{"compound": "In2BP3", "space_group": "No. 119", "method": "TASK", "remark": "doubtful", "mean electron effective mass [m_e]": 0.30}
{"compound": "Au2AgPdIn2", "space_group": "No. 115", "method": "optB88-vdW", "density of states within about 0.2 eV of the Fermi level [states/eV per atom]": 0.390}
{"compound": "Ti4Pt4In2BiSb", "space_group": "No. 82", "system": "+4.5% strain applied along the [110] axis", "method": "PBEsol", "remark": "doubtful", "static dielectric constant": 29}
{"compound": "Cu2MgGeSe4", "space_group": "I-42m", "method": "PBEsol", "remark": "doubtful: the gap is so narrow that the bands may be crossed or inverted", "calculated band gap [eV]": 0.1}